First-principles data

Compound, Space group, Method, Average volume per atom [Å3/atom]
Sr₃CaO₄, No. 221, rigid-ion Morse (force field), 16.2